At the r2SCAN ΔSCF on r2SCAN+rVV10 geometries level, a W atom (bonded to 6 Cl, and to O of the surface) of intact adsorbed WCl6 on amorphous HfO2 with 6.7 OH per nm² (coverage 0.84 per nm²) (remark: not checked against measurements; one small patch, and a learned potential made the glass; at best metastable, as a reacted form is lower; a bond of the surface opens; less sure for a transition metal in a compound) shows an initial-state part of the W 4f7/2 shift (relative to W bonded to 6 Cl in gaseous WCl6) of -1.95 eV.